Task: estimate the r²SCAN result for AlPd₂Pt [C2/m].
Answer: volume per atom 14.6 Å³ per atom

Task: estimate the HSE result for Be₂GeP₄Sn [I4̄].
Answer: volume per atom 18.5 Å³ per atom